Simulation summary

Within GGA-PBEsol, Ge3 S2 Se2 Sn1 (11$\bar{2}$0) (#160) (3.9 Å thick film) is found to have a γ$_{surf}$ of 0.23 J m⁻².
Within HISS, the (11-20) surface of MgPb3S4 (R-3m) (8.1 Å film) is found to have an ionisation energy of 5.51 eV.